Calculated properties

1. beta-tin nitride (P63/m), -3% uniaxial deformation along [0001]: GGA-PBE total energy per atom referenced to zero strain 10.71 meV atom⁻¹, longitudinal stress in uniaxial tension (+) or compression (−) -6.653 GPa
2. Pt9Re (P-6m2), at 12 gigapascals: DFT-LDA volumetric strain -3.525 %